rev-vdW-DF2 gives coherently strained Ta on Pd(111) (remark: the same calculation in r2SCAN+rVV10 missed its lab check on wetting) a ΔE per atom for adding monolayer 1 from unstrained bulk metal (< 0 for wetting) of 0.28 eV, a layer 2 addition energy per atom, relative to the equilibrium bulk metal of 0.01 eV, a layer 3 addition energy per atom, relative to the equilibrium bulk metal of 0.27 eV, a change in surface free energy from the first ML at 0 K, with the metal chemical potential set to the bulk metal of 0.67 J/m^2, a −E_ads per atom for the first monolayer, relative to free atoms (positive = bound) of 7.98 eV and an energy cost per atom of placing the first monolayer in the second layer, with the substrate's top layer above it of -1.14 eV.
r2SCAN+rVV10 predicts that Fe grown pseudomorphically on TiN(111), with O filling all sites of the next N layer (remark: this method missed its lab check on wetting; an idealized termination) has a ΔE per atom for adding monolayer 1 from unstrained bulk metal (< 0 for wetting) of 1.62 eV, a layer 2 addition energy per atom, relative to the equilibrium bulk metal of 0.01 eV, a layer 3 addition energy per atom, relative to the equilibrium bulk metal of 0.57 eV, a change in surface free energy from the first ML at 0 K, with the metal chemical potential set to the bulk metal of 3.36 J/m^2 and a −E_ads per atom for the first monolayer, relative to free atoms (positive = bound) of 3.26 eV.
RPBE predicts that coherently strained Ir on Re(0001) (remark: the same calculation in r2SCAN+rVV10 missed its lab check on wetting) has a ΔE per atom for adding monolayer 1 from unstrained bulk metal (< 0 for wetting) of -0.61 eV, a layer 2 addition energy per atom, relative to the equilibrium bulk metal of 0.23 eV, a layer 3 addition energy per atom, relative to the equilibrium bulk metal of -0.02 eV, a change in surface free energy from the first ML at 0 K, with the metal chemical potential set to the bulk metal of -1.45 J/m^2, a −E_ads per atom for the first monolayer, relative to free atoms (positive = bound) of 7.14 eV and an energy cost per atom of placing the first monolayer in the second layer, with the substrate's top layer above it of 0.43 eV.
r2SCAN+rVV10 gives coherently strained Mo on Rh(110) (remark: this method missed its lab check on wetting; the slab's magnetism may be an artefact) a ΔE per atom for adding monolayer 1 from unstrained bulk metal (< 0 for wetting) of 0.09 eV, a layer 2 addition energy per atom, relative to the equilibrium bulk metal of 0.34 eV, a layer 3 addition energy per atom, relative to the equilibrium bulk metal of 0.36 eV, a change in surface free energy from the first ML at 0 K, with the metal chemical potential set to the bulk metal of 0.15 J/m^2, a −E_ads per atom for the first monolayer, relative to free atoms (positive = bound) of 5.89 eV and an energy cost per atom of placing the first monolayer in the second layer, with the substrate's top layer above it of -0.68 eV.
rev-vdW-DF2 gives coherently strained Rh on Ta(100) (remark: the same calculation in r2SCAN+rVV10 missed its lab check on wetting) a ΔE per atom for adding monolayer 1 from unstrained bulk metal (< 0 for wetting) of -1.46 eV, a layer 2 addition energy per atom, relative to the equilibrium bulk metal of 0.65 eV, a layer 3 addition energy per atom, relative to the equilibrium bulk metal of 0.18 eV, a change in surface free energy from the first ML at 0 K, with the metal chemical potential set to the bulk metal of -2.14 J/m^2, a −E_ads per atom for the first monolayer, relative to free atoms (positive = bound) of 7.57 eV and an energy cost per atom of placing the first monolayer in the second layer, with the substrate's top layer above it of 1.00 eV.
PBEsol predicts that coherently strained Ru on Nb(110) (remark: the same calculation in r2SCAN+rVV10 missed its lab check on wetting) has a ΔE per atom for adding monolayer 1 from unstrained bulk metal (< 0 for wetting) of 0.17 eV, a layer 2 addition energy per atom, relative to the equilibrium bulk metal of 0.78 eV, a layer 3 addition energy per atom, relative to the equilibrium bulk metal of 0.44 eV, a change in surface free energy from the first ML at 0 K, with the metal chemical potential set to the bulk metal of 0.37 J/m^2, a −E_ads per atom for the first monolayer, relative to free atoms (positive = bound) of 7.59 eV and an energy cost per atom of placing the first monolayer in the second layer, with the substrate's top layer above it of -0.16 eV.
RPBE gives coherently strained W on Au(110) (remark: the same calculation in r2SCAN+rVV10 missed its lab check on wetting; includes a change of the substrate itself) a ΔE per atom for adding monolayer 1 from unstrained bulk metal (< 0 for wetting) of 2.90 eV, a layer 2 addition energy per atom, relative to the equilibrium bulk metal of 0.09 eV, a change in surface free energy from the first ML at 0 K, with the metal chemical potential set to the bulk metal of 3.73 J/m^2, a −E_ads per atom for the first monolayer, relative to free atoms (positive = bound) of 4.75 eV and an energy cost per atom of placing the first monolayer in the second layer, with the substrate's top layer above it of -1.06 eV.
RPBE gives coherently strained Ta on Al(111) (remark: the same calculation in r2SCAN+rVV10 missed its lab check on wetting) a ΔE per atom for adding monolayer 1 from unstrained bulk metal (< 0 for wetting) of 0.76 eV, a layer 2 addition energy per atom, relative to the equilibrium bulk metal of -0.02 eV, a layer 3 addition energy per atom, relative to the equilibrium bulk metal of 0.17 eV, a change in surface free energy from the first ML at 0 K, with the metal chemical potential set to the bulk metal of 1.70 J/m^2, a −E_ads per atom for the first monolayer, relative to free atoms (positive = bound) of 6.72 eV and an energy cost per atom of placing the first monolayer in the second layer, with the substrate's top layer above it of -0.93 eV.